Simulation summary

| Compound | Space group | Theory | Result |
|---|---|---|---|
| hexagonal Ga3Ta3V2 | P6_3/mcm | DFT-r2SCAN | Drude plasma frequency 2.10 eV; vF,rms 2.37 ×10⁵ m/s; λ × ρ0 31.0 ×10⁻¹⁶ Ω m²; smallest intraband plasma frequency 1.44 eV; maximum Drude plasma frequency 3.01 eV; ρ × λ (best axis) 17.2 ×10⁻¹⁶ Ω m² |
| triclinic FMn3O5 | P-1 | r²SCAN+U | volume scaling exponent of the magnetic moment 0.44; bulk modulus −V(∂P/∂V) 202 GPa |
| monoclinic IrLiO6Y2 | P2_1/c | r²SCAN shifted to the HSE06 gap | refractive index in the long-wavelength limit 2.53; ε∞ 6.40; RI at 589 nm 2.17; optical anisotropy Δn in the long-wavelength limit 0.251; birefringence Δn at 589 nm 1.188; threshold energy for direct absorption of 1 per micrometer 1.61 eV |
| tetragonal K2CuCl4·2H2O | P4_2/mnm | r²SCAN + SOC | spin magnetisation 0.05 T |